First-principles data

Compound & Case & Theory & Remark & Result \\
\hline
pristine Ru(0001) & Ru atom (in C8H10ORu; bonded to 7 C, and to 3 Ru of the surface) of reacted RuCpEt(CO)2 (split into C8H10ORu (on Ru) and CO (on Ru)), coverage 0.99 per nm² & RPBE ΔSCF on r2SCAN+rVV10 geometries & its lab check passed, but had no case like this; other products may be lower; less sure for a transition metal in a compound & core-level Ru 3d5/2 binding energy (from the Fermi level, calibrated to one measured line) 280.31 eV; core-level Ru 3d5/2 binding-energy shift (relative to the substrate's own line) 0.32 eV \\
bare RuAl(110) & surface Ru atom (bonded to H, 6 Al and 4 Ru; level with the adsorbate-free surface's top heavy atom) beside reacted dicobalt hexacarbonyl tert-butylacetylene (split into C10H9Co2O4 (on Al and Ru), 2 × CO (on Ru) and H (on Ru)), coverage 1.00 per nm² & r2SCAN ΔSCF on r2SCAN+rVV10 geometries & its lab check passed, but had no case like this; its calibration, in a metal, may not carry over; other products may be lower & core-level Ru 3d5/2 binding energy (from the Fermi level, calibrated to one measured line) 278.57 eV \\